Q: What does r2SCAN give for amorphous Fe-B-Co alloy (17 at.% B and 14 at.% Co, balance Fe) (remark: a learned potential made the glass)?
A: The material density is 7.56 g/cm3.

Task: estimate the r2SCAN+rVV10 result for amorphous hafnium aluminum lanthanum oxide (Hf0.9Al0.05La0.05O1.95) (remark: a learned potential made the glass).
Answer: material density 9.04 g/cm3